Computed values

When the N–Ta complex (N_O–Ta_Hf) in HfO₂ in Pca2₁, orthorhombic (charge +1, spin 1/2, on the O site with 3 Hf at a mean 2.10 Å, about C1 symmetry, nucleus: O with 3 Hf at 2.03 to 2.16 Å, 2.68 Å from the atom with the most spin) is calculated with hybrid DFT (HSE06) (remark: the electron may be partly the host's own), the isotropic ¹⁷O hyperfine coupling a is -11.9 MHz, the axial ¹⁷O hyperfine coupling b (A∥ = a + 2b) is -6.38 MHz, the quadrupole coupling eQVzz/h of ¹⁷O is 1.89 MHz, the field-gradient asymmetry η is 0.37, the net spin on the atom (in its Voronoi cell) is 0.036 electrons and the net s spin on the atom (in its PAW sphere) is 0.002 electrons.